First-principles data

Formula  Case  Functional  Remark  Result
C vacancy near the interface of SiO2 on 4H-SiC(11-20)  0.8 Å into the 4H-SiC from interface 2, at a site bonded to 1 O + 3 Si  HSE06  one site in one model; the defect moves or rebonds away from this site  net spin magnetic moment in charge state 0 0.00 μ_B; shortest distance between neighbouring atoms across the vacancy, O-Si, charge state 0 1.73 Å
S-for-Ru substitution at the CSL interface of RuAl(110) and WC-type TaN(0001) (Ta-terminated)  one solute per 1.51 nm² of interface, lattice-matched at 6:10 surface cells with a 24.7° twist, mismatch strain of 1.6% and -0.5% taken up by TaN  r2SCAN  this method missed its lab check; an idealized interface, with no sites tried inside the TaN; the host has moments that may be an artifact; the conductor would break within itself first  free-surface minus interface segregation energy per solute atom (Rice-Wang, negative = embrittling), with the solute on the TaN fracture surface -3.65 eV; change in work of separation per unit area, solute on the TaN fracture surface -0.39 J/m^2
gas-phase dissociative electron attachment e⁻ + Rh(CO)(CNMe) → Rh(CO) + CNMe⁻ (as loosely held pieces)  CNMe: methyl isocyanide  ωB97M-V//ωB97X-D3(BJ)  not checked against measurements  thermochemical reaction threshold ΔE(0 K) 1.89 eV
solid Sn(hmds)(C7H11N2) (C7H11N2 has SMILES CN(C)Cc1ccc[n-]1)  molecular crystal, space group P21/c, 4 formula units per primitive cell  r2SCAN-D4//rev-vdW-DF2  the same calculation in rev-vdW-DF2 missed its lab check on differences between like compounds  magnitude of the static lattice energy (vibrations neglected) 114.5 kJ mol⁻¹; enthalpy of sublimation at 298 K, estimated as the static sublimation energy minus 2RT 109.5 kJ mol⁻¹; DFT-D4 dispersion term in the electronic sublimation energy 75.5 kJ mol⁻¹
diamond-cubic Ge  Ca substitutional (Ca_Ge), 1E20 defects/cm3 of charge -2, Ca shifted off its lattice site (interstitial-like, adjacent vacancy), phonon scattering by carriers not included  HSE06 (partly with r2SCAN force constants) + T-matrix and Boltzmann transport  the same calculation in r2SCAN missed its lab check on dopants that give free carriers; from a small supercell, whose images affect the defect strongly  mean defect scattering rate of 0.5 THz phonons 0.23 ns⁻¹; mean defect scattering rate of 1 THz phonons 5.0 ns⁻¹; mean defect scattering rate of 1.5 THz phonons 120 ns⁻¹; mean defect scattering rate of 2 THz phonons 140 ns⁻¹; mean defect scattering rate of 3 THz phonons 100 ns⁻¹; mean defect scattering rate of 4 THz phonons 71 ns⁻¹
bare tetragonal W2N(001), of the β-Mo2N type  reaction MoO2Cl2 → MoO2Cl* + Cl*, 1.46 nm² cell, gas at 10 Pa  transition-state theory on optB88-vdW//r2SCAN+rVV10  r2SCAN+rVV10 missed its lab check on sticking probabilities; a lower path may exist; its electronic state is in doubt; the slab has a lower form  Arrhenius activation energy of the surface reaction starting from the adsorbed state at 250 °C 0.44 eV; log10 of the forward rate constant from the adsorbed state (s⁻¹) at 250 °C 8.7; log10 of the forward rate per site in s⁻¹ at 250 °C, ignoring the reverse reaction 4.2
RuCp2 adsorbed on amorphous SiO2 with 4.1 F per nm²  coverage 0.69 × 10¹⁴ cm⁻², molecular state  r2SCAN+rVV10  not checked against measurements; one small patch, and a learned potential made the glass; the surface is metastable, as it has a lower form  E_ads (negative for stable adsorption) -0.60 eV
the gas-phase dissociative electron attachment e⁻ + Mn(EtCp)2 → Mn(EtCp) + EtCp⁻  -  B2GP-PLYP-D3(BJ)//ωB97X-D3(BJ)  not checked against measurements; a ground state's spin is unsure  thermochemical reaction threshold ΔE(0 K) 1.16 eV